First-principles data

HSE06 hybrid DFT gives the Va_Si^{0} defect (site 1 of 5) in ordered Si0.5Ge0.3Sn0.2 (Imm2, no. 44) (30-atom host supercell) a calculated E_gap (HOMO-LUMO) of 0.000 eV.
HSE06 hybrid DFT predicts that the Va_Mg^{0} defect in Ca2Mg6Y (P6/mmm, no. 191) (27-atom supercell, referenced to the pure elements) (remark: doubtful: it includes the strain energy of another functional's geometry) has a formation energy E_f of 1.14 eV.
r2SCAN meta-GGA gives the (10-10) surface of MgYRh (P-62m) (6.3 Å film) a γ_surf of 1.27 J/m2.
r2SCAN+D3(BJ) predicts that the (11-20) facet of Nb4AgSnC2 (P-6m2, no. 187) (4.8 Å thick film) has a DOS near E_F (about ±0.2 eV) of 0.644 states/eV per atom.
r2SCAN+SOC predicts that BaLaTe2 (P4/mmm, no. 123) has a DOS near E_F (about ±0.4 eV) of 0.578 states/eV per atom.
DFT-LDA predicts that the Si_As defect (site 2 of 6) in In6AlAs6Sb (Cm, no. 8) (1 in every 18 substituted) (remark: doubtful: it includes the strain energy of another functional's geometry) has a substitutional energy of 1.32 eV.
rMS-RPBEl gives the (11-20) facet of CaSnTeO6 (P312, no. 149) (10.6 Å thick film) a calculated bandgap of 2.06 eV.
r2SCAN+SOC predicts that the (100) facet of WMo2Al8 (C2/m, no. 12) (9.0 Å thick film) has a DOS near E_F (about ±0.2 eV) of 0.542 states/eV per atom.
r2SCAN+D3(BJ) predicts that the Sn_Sb defect (3-fold site) in Sb2AsSe2 (C2/m, no. 12) (1 in every 12 substituted) has a unit-cell parameter a of 11.12 Å, a b-axis lattice constant of 4.048 Å, a unit-cell edge length c of 12.83 Å, an average nearest-neighbor distance at the 3-coordinate dopant site of 2.742 Å and a change in cell volume per atom of -0.340 %.
DFT (PBEsol) predicts that RuRh4 (I4/m, no. 87) has an elastic stiffness c33 of 495.6 GPa, an elastic stiffness c44 of 229.4 GPa, a Poisson's ratio from the Hill-averaged bulk and shear moduli of 0.246, a polycrystalline P-wave velocity of 6.634 km/s, a S-wave velocity of the polycrystalline material of 3.852 km/s and a Debye characteristic temperature from elastic data of 534.9 K. Measurements on Rh0.8Ru0.2 (alloy, Fm-3m) find a Debye temperature of 454.7 K (calorimetric, from 1.4 to 4.2 K data, low-temperature specific heat).
HSE06 hybrid DFT gives InGa6AlN8 (P-4m2, no. 115) a calculated max. energy gap near E_F of 2.754 eV and a calculated E_gap (HOMO-LUMO) of 2.754 eV.
DFT (PBEsol) gives the (110) surface of Cs2Pt2NiSe4 (Fmmm) (8.5 Å film) a calculated bandgap of 0.00 eV.
HSEsol gives the (001) surface of Ti2NbGe6 (C222) (6.7 Å film) a work function φ of 4.38 eV.
r2SCAN meta-GGA predicts that Ga6PAs2Sb3 (Cm, no. 8) has a ΔE_f of -0.32 eV per atom.
WC gives the (10-10) surface of Y4Zn3Sn (R-3m) (7.3 Å film) (remark: doubtful: it includes the strain energy of another functional's geometry) a γ_surf of 1.44 J/m2.
DFT (PBEsol) gives Co3Pd2 (P6_3/mmc, no. 194) a DOS near E_F (about ±0.4 eV) of 0.986 states/eV per atom, a degree of spin polarisation around E_F of -65.22 %, an arithmetic mean of the Voigt and Reuss shear moduli of 93.75 GPa, a Young's modulus (Voigt–Reuss–Hill average) of 246.0 GPa, an elastic stiffness c11 of 360.4 GPa and an elastic stiffness c12 of 157.8 GPa.
r2SCAN meta-GGA predicts that a (110) surface slab of MgPdAuZn (~13 Å thick, outermost Au replaced by Cu) has a DOS near E_F (about ±0.2 eV) of 0.378 states/eV per atom.
DFT (PBEsol) predicts that In substituting for Bi in La4GeBiTe2 (P2/m) (1 in 4) has a DOS near E_F (about ±0.4 eV) of 0.403 states/eV per atom.
HSE06 hybrid DFT predicts that the (11-20) surface of Ac2S2Te (P-3m1) (7.3 Å film) has a γ_surf of 0.69 J/m2.
DFT (PBEsol) predicts that K2NaSbO4 (I-4, no. 82) (remark: without LO-TO splitting) has a highest Γ-point phonon frequency of 698 1/cm.
r2SCAN meta-GGA predicts that Y3Cu2Au (P4/mmm) (remark: doubtful) has an arithmetic mean of the Voigt and Reuss shear moduli of 33.53 GPa, a Poisson's ratio from the Hill-averaged bulk and shear moduli of 0.317, a polycrystalline P-wave velocity of 4.063 km/s, a S-wave velocity of the polycrystalline material of 2.103 km/s and a Debye characteristic temperature from elastic data of 251.8 K.
r2SCAN+SOC predicts that the Al_In^{0} defect in Zr2Pd2Ag2InAl (P-4m2, no. 115) (32-atom host supercell) has a DOS near E_F (about ±0.4 eV) of 0.405 states/eV per atom.
DFT (PBEsol) gives the Mn_Cu defect in Ti3CuAl2 (P2/m, no. 10) (1 in every 4 substituted) a substitutional energy of 0.09 eV.
DFT (PBEsol) gives the Va_O^{0} defect (site 2 of 4) in NaAuS2O8 (P2_1/c, no. 14) (48-atom supercell, referenced to the pure elements) a formation energy E_f of 1.56 eV.